Calculated properties

r2SCAN+rVV10 predicts that YBi3S6 [R-3m] has a static relative permittivity εr screening a point charge of 26.7.
r²SCAN predicts that SiC [P6_3/mmc] has a ρ_calc of 3.17 g/cm3 and an E_coh per atom of 6.33 eV atom⁻¹. Experiment gives SiC (3C, F-43m) a cohesive energy of 1239.9 kJ/mol (298 K, enthalpy of atomisation from thermochemical data). Experiment gives SiC (phase not stated) a density of 3.16 g/cm³ (ceramic, 293 K, sintered).
r²SCAN gives beta-TeO2 [Pbca] a shear modulus G of 17 GPa and a modulus of elasticity of 42 GPa. Experimentally, TeO2 (amorphous) has a Young's modulus of 50.7 GPa (298 K, ultrasonic). Experimentally, TeO2 (paratellurite, P41212) has a shear modulus of 20.4 GPa (298 K, isotropic average).
r2SCAN+rVV10 predicts that KLiSbH [P4/nmm] has a volume of 24.4 Å3/atom.
r²SCAN predicts that Co16Ir3 [P-3m1] has a bulk modulus B of 231 GPa.
r²SCAN predicts that NaGdI4 [P2/c] has a heat of formation of -1.55 eV atom⁻¹.
r2SCAN+rVV10 gives Mg2HgTe3 [Pnnm] a computed band gap of 1.56 eV.
derived from HSE06, and from the study of doping limits (r2SCAN, against HSE06's band edges) predicts that Zn2PtO4 [P4122] has a doping-limit window width of 1.39 eV.